DFT results

Within DD-r2SCAN, a substitutional Cu impurity at the Si site in 4H-carborundum (hexagonal Si site, spin moment 3 μB in charge state 0 and 2 μB in charge state -1) (remark: such values missed their lab check) is found to have a classical (Franck-Condon) emission energy for radiative electron capture at charge 0 of 1.83 eV, a vertical absorption energy for exciting an electron from the defect at charge -1 to the conduction band of 2.38 eV, a vertical emission energy for recombination of a valence band hole with the defect in charge state -1 of 1.12 eV and a vertical absorption energy for exciting a valence band electron to the defect at charge 0 of 1.67 eV.